## Ce3O16P4 (P-1)
r²SCAN+U results
density: 4.64 g/cm³
energy above competing phases: 23 meV/atom

## In2VO4(AsO4) (Pmma)
r2SCAN results
density: 5.02 g/cm³
energy above competing phases: 7 meV/atom
cohesive energy: 4.86 eV/atom

## NaPd7 (P6_3/mmc)
BEEF-vdW results
density: 9.85 g/cm³
states at Fermi level: 1.48 per eV per atom

## Sr10As2Se7 (C2/m)
r2SCAN results
density: 4.32 g/cm³
energy above competing phases: 26 meV/atom
cohesive energy: 4.26 eV/atom

## Ir3Sc4Sn (P4/mmm)
PBEsol results
density: 10.39 g/cm³
energy above competing phases: 89 meV/atom
states at Fermi level: 0.44 per eV per atom

## Li3NaSe3TeTi (P2_12_12_1)
r²SCAN+rVV10 results
density: 3.40 g/cm³
energy above competing phases: 35 meV/atom
cohesive energy: 3.66 eV/atom

## N21Sr3Ti14 (P3)
r2SCAN results
density: 4.33 g/cm³
energy above competing phases: 49 meV/atom
cohesive energy: 6.13 eV/atom
states at Fermi level: 0.24 per eV per atom

## Co2LiNi (Immm)
r2SCAN results
density: 6.64 g/cm³
energy above competing phases: 101 meV/atom
cohesive energy: 3.84 eV/atom
states at Fermi level: 0.71 per eV per atom